| crystal | space group | case | theory | remark | result |
|---|---|---|---|---|---|
| C3H5N5O3Zn | Cc | - | r²SCAN+rVV10 | without LO-TO splitting | highest optical phonon frequency at Γ 3451 1/cm |
| wurtzite-derived Mg2SbN3 | - | T/K = 300 | r2SCAN | - | third-order anharmonic force in classically sampled thermal configurations as a percent of the harmonic force 16; four-phonon share of heat-carrying phonon scattering in per cent 2; 100 × κ_C/(κ_P + κ_C) 0.00 |